Simulation summary

Task: estimate the HSE06 on r2SCAN geometries result for an O atom (bonded to 3 Ga; 3.79 Å from the defect) at an O vacancy holding one H (charge +1; as H on metal; the missing O was bonded to 3 Ga; nearest metals Ga at 1.8 Å, Ga at 1.8 Å, Ga at 2.0 Å, Zn at 2.9 Å and Ga at 3.0 Å) in a-GaZnO (Ga:Zn = 5:1) (remark: such values missed their lab check; a learned potential made the glass).
Answer: ¹⁷O C_Q 5.56 MHz